Simulation summary

DFT (r2SCAN) predicts that Pd2GaSi (No. 4) has a heat of formation of -0.52 eV atom⁻¹.
DFT (PBE) predicts that Rb2AuI (No. 187) has a heat of formation of -0.84 eV atom⁻¹.
DFT (PBE) predicts that A15 Nb3Ga has a heat of formation of -0.19 eV atom⁻¹.
DFT (r2SCAN) predicts that RbNaPtAs2 (No. 63) has a heat of formation of -0.55 eV atom⁻¹.
r2SCAN+rVV10 predicts that LuSbO4 (No. 15) has a heat of formation of -2.63 eV atom⁻¹.
DFT (r2SCAN) predicts that Si2O(SO4)3 (No. 167) has a heat of formation of -1.75 eV atom⁻¹.
hybrid DFT (HSE06) gives Ca2HgSb2 (No. 36) a heat of formation of -0.85 eV atom⁻¹.
r2SCAN+rVV10 predicts that NaH2BCO5 (P-1) has a heat of formation of -1.75 eV atom⁻¹.
DFT (r2SCAN) gives ordered LiGe0.5Si0.5 (No. 82) a heat of formation of -0.24 eV atom⁻¹.
DFT (r2SCAN) predicts that LuY3O6 (No. 148) has a heat of formation of -3.85 eV atom⁻¹.
DFT (PBE) predicts that BaTaNbO6 (No. 149) has a heat of formation of -2.94 eV atom⁻¹.
DFT (r2SCAN) predicts that LuHfRu6B (No. 216) has a heat of formation of -0.29 eV atom⁻¹.
DFT (r2SCAN) predicts that Li5EuS4 (No. 166) has a heat of formation of -1.58 eV atom⁻¹.
DFT (PBE) predicts that SmZn2 (No. 74) has a heat of formation of -0.38 eV atom⁻¹.
DFT (r2SCAN) gives Th3NiIr2Ga3 (P-62m) a heat of formation of -0.88 eV atom⁻¹.
HSE06+D3 gives TiGeBr6 (R-3) a heat of formation of -0.94 eV atom⁻¹.
r2SCAN+rVV10 gives Ba5Po3F4 (No. 123) a heat of formation of -3.04 eV atom⁻¹.
r2SCAN0 gives Fr2KLaCl6 (R-3) a heat of formation of -2.52 eV atom⁻¹.
DFT (r2SCAN) gives AgFeSe2 (Pmc21) a heat of formation of -0.31 eV atom⁻¹.
hybrid DFT (HSE06) predicts that half-Heusler TiNiSn (No. 216) has a heat of formation of -0.58 eV atom⁻¹.
r2SCAN+rVV10 predicts that RbNb3O2N4 (No. 71) has a heat of formation of -1.63 eV atom⁻¹.
DFT (r2SCAN) predicts that RbZn4As3 (P4/mmm) has a heat of formation of -0.39 eV atom⁻¹.
DFT (r2SCAN) predicts that UPS (No. 107) has a heat of formation of -1.50 eV atom⁻¹.
DFT (r2SCAN) predicts that Heusler YPd2Sb has a heat of formation of -0.89 eV atom⁻¹.
r2SCAN+D4 predicts that NH4Br3 (No. 62) has a heat of formation of -0.46 eV atom⁻¹.
DFT (PBE) predicts that LiGaSe2 (R32) has a heat of formation of -0.81 eV atom⁻¹.
DFT (PBEsol) predicts that La13Rh4Sb9Se4 (No. 146) has a heat of formation of -1.32 eV atom⁻¹.
DFT (r2SCAN) gives ScIrIn (No. 62) (no spin) a heat of formation of -0.73 eV atom⁻¹.
hybrid DFT (HSE06) gives Gd2S3-type Sc2O3 (Pnma) a heat of formation of -3.56 eV atom⁻¹. Experiment gives Sc2O3 (Ia-3) a formation enthalpy of -1908.7 kJ/mol (298 K).
DFT (PBE) gives HgIn2S4 (Fd-3m) a heat of formation of -0.47 eV atom⁻¹.
DFT (r2SCAN) predicts that Ca2YGe2Si2 (P-4m2) has a heat of formation of -0.65 eV atom⁻¹.
DFT (r2SCAN) gives Ta2OsB2 (No. 127) a heat of formation of -0.70 eV atom⁻¹.